First-principles data

With PBEsol + defect scattering theory, we obtain for interstitial N in CoSi (space group P2_13, No. 198) (remark: not checked against measurements; only the initial slope, as a whole at.% may add far less; it's magnetic in only some functionals; may not be converged with the cell's size) a residual resistivity per atomic percent in the dilute limit of 1110 μΩ cm per at.%.
Calculations on inward diffusion of B at the Al/Sc-terminated Al3Sc(111) surface (1.1 B atoms/nm², from its most stable site on the surface to that up to 2.15 Å deep) with RPBE on rescaled rev-vdW-DF2 geometries (remark: not checked against measurements) yield an effective barrier for the overall process, ZPE not included of 0.82 eV.
With rev-vdW-DF2, we obtain for Si2H6/W(110) (remark: an adsorbate has partly split) a change in zero-point energy upon adsorption of -0.06 eV, a Bader charge on the adsorbate (net) of -1.01 e, a ΔΦ (after minus before adsorption) at one adsorbate per 1.14 nm² of -0.34 eV and a highest unscaled harmonic adsorbate frequency ω_max of 2151 cm^-1.
Calculations on an O atom (bonded to 3 In and 1 Zn at 1.91 to 2.26 Å) in amorphous ternary oxide containing indium and zinc in a mole ratio of 1 to 1 (pristine structure from quench run 4) with r²SCAN with semicore states (remark: such values missed their lab check; a learned potential made the glass) yield an electric quadrupole coupling constant C_Q of the O-17 nucleus of 2.05 MHz.